Simulation summary

Crystal; Space group; Functional; Tuned SR EXX fraction [%]; ⟨r²⟩ − ⟨r⟩² of the Wannier function used for tuning [Å²]
SrAuO2; C2/m; an optimally tuned hybrid (PBE-based); 23.4; 1.19
HfSiO4; I41/amd; an optimally tuned hybrid (PBE-based); 31.9; 0.98
yttrium gallium garnet (Y3Ga5O12); -; an optimally tuned hybrid (PBE-based); 27.3; 1.13
Zn3TeSe2; Cc; an optimally tuned hybrid (PBE-based); 35.9; 3.43
AgZn2AlO4; I-42m; an optimally tuned hybrid (PBE-based); 40.3; 0.73
Y2OS2; P21/c; an optimally tuned hybrid (PBE-based); 30.4; 2.24
calcium ferrite-type SrIn2O4; -; an optimally tuned hybrid (PBE-based); 23.6; 1.24
Ag2BeSnS4; I-4; an optimally tuned hybrid (PBE-based); 27.0; 2.12